the reaction Rh(C2H5)Cl2* → Rh(C2H4)Cl2* + H* on Al/Rh-terminated RhAl(110) by harmonic transition-state theory on r²SCAN+rVV10//rev-vdW-DF2 (remark: the same calculation in rev-vdW-DF2 missed its lab check on barriers) -> log10 of the forward rate constant in s⁻¹ (200 °C) 5.4, log10 of the forward rate constant in s⁻¹ (300 °C) 6.8, log10 of the forward rate constant in s⁻¹ (400 °C) 7.8, log10 of the backward rate constant in s⁻¹ (300 °C, per site at unit coverages) 3.0
fluorinated monoclinic ZrO2(001), with 7.5 bridging F per nm², recoil ejection of F from the surface, kick along the outward normal to the F atom, which has 2 F-Zr bonds to the surface and is outermost, 1.07 nm² cell at 0 K, one trajectory after a recoil of 8.43 eV by r²SCAN molecular dynamics (remark: the fragment may still share charge with the slab where its flight was stopped) -> magnetic moment within the F's atomic spheres (at 5.94 fs) 0.00 μB, magnetic moment within the F's atomic spheres (at 12.47 fs) 0.00 μB, magnetic moment within the F's atomic spheres (at 18.62 fs) 0.00 μB, magnetic moment within the F's atomic spheres (at 27.01 fs) 0.00 μB, magnetic moment within the F's atomic spheres (at 36.57 fs) 0.00 μB, magnetic moment within the F's atomic spheres (at 45.35 fs) 0.29 μB
c-indium oxide, point defect Sn_In, S6-symmetric In site, charge +1 by DFT-r2SCAN -> on-site force constant of Sn (softest direction) 17.7 eV/Å², on-site force constant of Sn (intermediate direction) 27.2 eV/Å², on-site force constant of Sn (stiffest direction) 27.2 eV/Å²
pseudomorphic Cu film on fcc Co(111), 3 monolayers by r²SCAN+rVV10 -> work function 5.00 eV, shortest distance from the first layer to substrate Co 2.53 Å, Bader charge per atom of the first layer -0.02 e, magnitude of the top layer's Hirshfeld spin moment per atom 0.01 μB, top layer's d-band centre relative to the Fermi level -2.68 eV